First-principles data

crystal & space group & system & theory & V/N [Å^3/atom] \\
\hline
tetragonal CuMgSr & P4/nmm & - & r²SCAN & 26 \\
rhombohedral AlGaIn2N4 & R3m & - & PET-OMAD-S+D3(BJ) (machine-learned potential) & 13 \\
monoclinic BiLa3S3 & C2/m & - & r²SCAN & 34 \\
hexagonal Ca6SeS5 & P-62m & - & HSE & 24 \\
tetragonal Tl3CuAs2Se2 & P-4m2 & - & HSE & 28 \\
rhombohedral Bi2LuNaO6 & R3 & - & r2SCAN+D3(BJ)-ATM & 15 \\
orthorhombic PtIrMoW & Pmmm & - & optPBE-vdW & 15 \\
monoclinic BeP & C2/m & - & PET-OMat-S+D3(BJ) (machine-learned potential) & 14 \\
Rb2InBiCl6 & R3 & - & CAM-B3LYP & 37 \\
RuIrGa2 & Fm-3m & - & GGA-PBEsol & 13 \\
tetragonal MgKRbH4 & I4mm & - & r²SCAN & 17 \\
rhombohedral GeSi7C2 & R3m & -1% biaxial strain parallel to (0001) & r²SCAN & 16 \\